crystal, symmetry, theory, result
SrCaTi2N4, P4mm, r2SCAN, orientationally averaged effective hole mass (harmonic average) 0.446 m_e
Sc₃WO, Pm3̄m, r2SCAN, density of states N(E) averaged over approximately EF ± 0.2 eV 0.535 states/eV per atom; ħω_p (directional average) 3.762 eV; orientationally averaged ρλ figure of merit 16.47 10⁻¹⁶ Ω m²